Calculated properties

r2SCAN on r2SCAN+rVV10 geometries run on hydroxylated wurtzite ZnO(0001), with 5.6 bridging OH per nm², surface Zn atom (bonded to 3 O, and to O of the adsorbate; 1.3 Å below the adsorbate-free surface's top heavy atom) beside the adsorbed product of the step O-ZnEt* + OH → O-Zn(OH)* + Et (earlier: ZnEt2 binds at O-H and loses Et as C2H6), coverage 0.92 per nm² (remark: the slab has an unscreened polarization field; the product may have lower forms) finished: Bader effective charge of zinc in the ground state = 1.27 e, Zn Bader charge (core-hole state, incl. hole charge) = 1.85 e
DFT-r2SCAN run on an extra Zn atom in amorphous Hf41Si11N48, relaxed from the largest voids, mean over sites (remark: a learned potential made the glass) finished: net atomic charge of Zn from Bader analysis, saddle point of the easiest hop = -0.05 e, volume of the Bader basin of Zn at the easiest hop's saddle = 17.9 Å³, local magnetic moment of Zn at the transition state of the lowest-barrier jump = 0 μB, minimum Zn–neighbour separation at the saddle point of the most facile hop = 2.02 Å
DFT-r2SCAN run on Zn atom inserted into amorphous Zr2Al2O7, charge 0, mean over cells' lowest sites (remark: a learned potential made the glass; charge or spin leaves the guest in some cells) finished: Bader charge of Zn = 0.83 e, total magnetic moment = 0.0 μB
DFT-r2SCAN run on Ni2Al3 (space group P-3m1), Zn migration by the vacancy mechanism, on Ni's site, paired with a vacancy of Ni finished: zinc Bader net charge in the minimum-energy state = -1.45 e, magnetic moment of the zinc atom in the minimum-energy configuration = 0 μB, defect relaxation volume in the ground state = 3.4 Å³, shortest Zn–Al interatomic distance in the most stable configuration = 2.53 Å, shortest Zn–Ni interatomic distance in the most stable configuration = 2.70 Å
DFT-r2SCAN run on Zn atom inserted into amorphous Zn2SiO4, charge 0, mean over cells' lowest sites (remark: a learned potential made the glass; charge or spin leaves the guest in some cells) finished: Bader charge of Zn = 1.18 e, total magnetic moment = 0.0 μB
DFT-r2SCAN run on iridium oxide (space group P42/mnm), Zn diffusion via vacancies, on Ir's site, paired with a vacancy of Ir (remark: a structure wasn't relaxed in its final electronic state) finished: zinc Bader net charge in the minimum-energy state = 1.45 e, magnetic moment of the zinc atom in the minimum-energy configuration = 0 μB, defect relaxation volume in the ground state = -3.7 Å³, shortest Zn–O interatomic distance in the most stable configuration = 2.01 Å
DFT-r2SCAN run on Ta5N6 (space group P63/mcm), N-site Zn finished: Bader charge on Zn = 0.56 e, magnetic moment on the Zn atom = 0 μB, relaxation volume = 3.7 Å³, d_min(Zn-N) = 2.15 Å, d_min(Zn-Ta) = 2.65 Å
DFT-r2SCAN run on tantalum (space group Im-3m), interstitial Zn diffusion finished: q_Bader(Zn) at the transition state = -0.96 e, magnetic moment of Zn at the transition state = 0 μB, V_rel (saddle point) = 21.1 Å³, closest Zn-Ta contact in the saddle-point configuration = 2.31 Å
DFT-r2SCAN run on tungsten carbide (space group P-6m2), Zn diffusion via vacancies, on W's site, paired with a vacancy of W finished: zinc Bader net charge in the minimum-energy state = 0.83 e, magnetic moment of the zinc atom in the minimum-energy configuration = 0 μB, defect relaxation volume in the ground state = -2.0 Å³, shortest Zn–C interatomic distance in the most stable configuration = 2.23 Å, shortest Zn–W interatomic distance in the most stable configuration = 2.77 Å
DFT-r2SCAN run on Zn atom inserted into amorphous ZrSiO4, charge 0, mean over cells' lowest sites (remark: a learned potential made the glass) finished: Bader charge of Zn = 0.53 e, total magnetic moment = 0.0 μB
DFT-r2SCAN run on Zn atom inserted into amorphous Pd80Si20, relaxed from the largest voids, mean over sites (remark: a learned potential made the glass) finished: net Bader charge on Zn in the relaxed resting position = 0.53 e, Zn Bader volume at the local minimum = 10.7 Å³, local magnetic moment of Zn in the relaxed position = 0 μB, nearest-neighbour distance from Zn at its equilibrium position = 2.42 Å